Simulation summary

ZrP2 in Pnma, (010) surface, 3.5 Å film | RPBE (remark: doubtful: it includes the strain energy of another functional's geometry) | surface energy 0.89 J/m2
epsilon-FeSi-type nickel monosilicide (001) surface, slab thickness = 4.5 Å | PBE | mean distance to the nearest neighbour 2.300 Å | distance between the film's outermost nuclei 2.857 Å | shortest distance between two atoms 2.283 Å